Q: What does MACE-MPA-0 (machine-learned potential) give for Cd₄ZnSe₅ [R3̄m]?
A: The cell volume per atom is 22.8 A^3/atom.